First-principles data

r²SCAN+rVV10 predicts that Ba₂KAsO in Pnma has a volumetric mass density of 4.73 g/cm3, a formation energy ΔE_cp relative to the most competing phases of 28 meV/atom and a cohesive energy (E_coh) of 3.97 eV per atom.

r2SCAN gives ZnBe4O5 in Imm2 a volumetric mass density of 3.93 g/cm3 and a cohesive energy (E_coh) of 5.73 eV per atom.

r2SCAN predicts that A15 V₃Sb has a volumetric mass density of 7.72 g/cm3, a formation energy ΔE_cp relative to the most competing phases of -64 meV/atom, a cohesive energy (E_coh) of 4.39 eV per atom and a DOS(E_F) of 0.42 per eV per atom.

r2SCAN gives alpha-Be₁₇Ti₂ a volumetric mass density of 2.48 g/cm3, a formation energy ΔE_cp relative to the most competing phases of -36 meV/atom, a cohesive energy (E_coh) of 4.10 eV per atom and a DOS(E_F) of 0.19 per eV per atom. As measured, Be17Ti2 (R-3m) has a density of 2.46 g/cm³ (rhombohedral, X-ray density).

r2SCAN gives BiSm₂Sb in R-3m a volumetric mass density of 8.10 g/cm3, a formation energy ΔE_cp relative to the most competing phases of 0 meV/atom and a DOS(E_F) of 0.12 per eV per atom.

r2SCAN predicts that Ti2VCrSi8 in P3221 has a volumetric mass density of 4.52 g/cm3, a formation energy ΔE_cp relative to the most competing phases of 46 meV/atom, a cohesive energy (E_coh) of 4.97 eV per atom and a DOS(E_F) of 0.33 per eV per atom.

r²SCAN+U gives AlMn₂CuO₆ in C2/m a volumetric mass density of 4.15 g/cm3 and a formation energy ΔE_cp relative to the most competing phases of 86 meV/atom.

r²SCANh predicts that Zn8RhGe6AsO24 in P-1 (no spin) has a volumetric mass density of 6.81 g/cm3.

r2SCAN predicts that GaCo₄Nb₄Ge₃ in P-43m has a volumetric mass density of 8.12 g/cm3, a formation energy ΔE_cp relative to the most competing phases of 60 meV/atom, a cohesive energy (E_coh) of 5.32 eV per atom and a DOS(E_F) of 0.78 per eV per atom.

r2SCAN predicts that TaWTcC2N in P3m1 has a volumetric mass density of 13.34 g/cm3, a formation energy ΔE_cp relative to the most competing phases of 145 meV/atom, a cohesive energy (E_coh) of 7.42 eV per atom and a DOS(E_F) of 0.21 per eV per atom.

r2SCAN gives ZnBe3O4 in I-42m a volumetric mass density of 4.10 g/cm3, a formation energy ΔE_cp relative to the most competing phases of 83 meV/atom and a cohesive energy (E_coh) of 5.59 eV per atom.

r2SCAN gives Hf8Ti24CuC20S16 in R-3m (no spin) a volumetric mass density of 6.17 g/cm3, a cohesive energy (E_coh) of 6.58 eV per atom and a DOS(E_F) of 0.316 per eV per atom.